Calculations on a 2D sheet of scandium sesquiselenide (Sc2Se3) with mTASK yield a VBM depth below vacuum of 6.89 eV.
With TASK, we obtain for a sheet of Sb2S2Te (two layers, parallel, S over Te) a VBM depth below vacuum of 5.93 eV.
Calculations on a 2D sheet of HSe2V (bilayer, 0° twist, Se atop Se) with HISS yield a VBM depth below vacuum of 6.19 eV.
With rVV10, we obtain for a 2D sheet of silicon(IV) sulfide (SiS2) (bilayer, 0° twist, S atop S) a VBM depth below vacuum of 6.61 eV.
Calculations on a sheet of GaSe (two layers, turned 180°, Se over a deeper Se) with PBEsol+D3(BJ) yield a VBM depth below vacuum of 5.25 eV.
With r2SCAN+D4, we obtain for a 2D sheet of lutetium oxide bromide (LuOBr) (bilayer, 0° twist, Br atop Br) a VBM depth below vacuum of 7.43 eV.
Calculations on a 2D sheet of silicon monophosphide (SiP) (bilayer, one layer rotated by 180°, P directly above Si) with DFT-LDA yield a VBM depth below vacuum of 5.57 eV.
Calculations on a 2D sheet of Bi2Pb2S5 with r2SCAN+rVV10 yield a VBM depth below vacuum of 6.33 eV.
With DFT-LDA, we obtain for a 2D sheet of CaClSTl (parallel-stacked bilayer, Tl on top of Ca) (remark: doubtful) a VBM depth below vacuum of 7.11 eV.
With DFT-LDA, we obtain for a 2D sheet of CaIMgSb (bilayer, one layer rotated by 180°, I directly above Ca) a VBM depth below vacuum of 5.51 eV.
With TASK, we obtain for a 2D sheet of FI2La (parallel-stacked bilayer, I on top of La) a VBM depth below vacuum of 6.97 eV.
With DFT-LDA, we obtain for a sheet of NbS2H a VBM depth below vacuum of 6.86 eV.
Calculations on a 2D sheet of cadmium dibromide (CdBr2) (2L, θ = 0°, Br aligned over a deeper Br atom) with DFT-LDA yield a VBM depth below vacuum of 7.24 eV.
Calculations on a 2D sheet of nickel(IV) oxide (NiO2) (bilayer, one layer rotated by 180°, O directly above O) with r2SCAN+D3(BJ) yield a VBM depth below vacuum of 8.63 eV.
Calculations on a 2D sheet of germanium monophosphide (GeP) (bilayer, 0° twist, P atop P) with DFT-LDA yield a VBM depth below vacuum of 5.66 eV.
With DFT-LDA, we obtain for a 2D sheet of Bi2Po3 (bilayer, 0° twist, Po atop Po) a VBM depth below vacuum of 4.75 eV.
With r2SCAN+rVV10, we obtain for a 2D sheet of As2STe2 (bilayer, one layer rotated by 180°, Te directly above S) a VBM depth below vacuum of 4.91 eV.
With r2SCAN+D3(BJ), we obtain for a 2D sheet of Bi2Po2S (bilayer, one layer rotated by 180°, Po directly above Po) a VBM depth below vacuum of 4.96 eV.
Calculations on a 2D sheet of ordered InSe0.5S0.5 with DFT-LDA (remark: doubtful) yield a VBM depth below vacuum of 6.29 eV.
Calculations on a 2D sheet of At2Sn (bilayer, one layer rotated by 180°, At directly above At) with sX-LDA yield a VBM depth below vacuum of 6.02 eV.
Calculations on a 2D sheet of HISeZr (bilayer, one layer rotated by 180°, Se directly above H) with vdW-DF-cx (remark: doubtful) yield a VBM depth below vacuum of 2.90 eV.
Calculations on a 2D sheet of ordered AgBr0.5I0.5 (180°-twisted bilayer with I in the hollow position) with SCAN (remark: doubtful) yield a VBM depth below vacuum of 6.33 eV.
Calculations on a 2D sheet of SSb2Se2 (parallel-stacked bilayer, Se on top of S) with DFT-LDA yield a VBM depth below vacuum of 5.29 eV.
With HISS+SOC, we obtain for a 2D sheet of At2Pb (bilayer, one layer rotated by 180°, At directly above At) a VBM depth below vacuum of 5.69 eV.